Calculations on the ligand transfer F* + SiCl3(CH3) → Cl* + SiFCl2(CH3), which hands Cl to a top Ga atom (originally bonded to 5 F) on GaF$_3$(01$\bar{1}$2) slab at its fivefold-coordinated site (2.01 nm² surface cell) with r2SCAN+rVV10 (remark: the ligand ends on another atom) yield a zero-point correction to ΔE$_r$, non-interacting reactants to non-interacting products of 0.01 eV.

Calculations on Ni on C's site in C (Fd-3m) (charge -2, spin 1, about C3v symmetry, nucleus: C with 4 C at 1.48 to 1.55 Å, 2.63 Å from the atom with the most spin, mean of 3 alike) with DD-PBE0 on HSE06 geometries yield a ¹³C isotropic hyperfine parameter a$_{iso}$ of -5.76 MHz, a dipolar part of the ¹³C hyperfine interaction, (A∥ − A$_{iso}$)/2 of 0.67 MHz and a local spin population from Voronoi analysis of -0.004 electrons.